DFT results

Task: estimate the r2SCAN result for Cs_{Fr} in CoF6Fr2 [Fm-3m, no. 225] (dopant: Cs, 12.5%) (remark: doubtful: the cell may not be fully relaxed).
Answer: a-axis length 9.054 angstrom, avg. dopant–NN distance (12 neighbors) 3.216 angstrom and relative change in mean atomic volume -1.048 %